GGA-PBE predicts that trigonal Co-Pd-Cu-Sn compound CoPd3Cu2Sn6 in P-3m1, #164 (-3% strain along the [0001] axis, no transverse cell relaxation) (remark: doubtful: the average over energy may be far from the value at the Fermi level itself, and can even change the other way) has a near-Fermi-level density of states (DOS, window half-width ≈ 0.4 eV) of 0.481 states/eV per atom.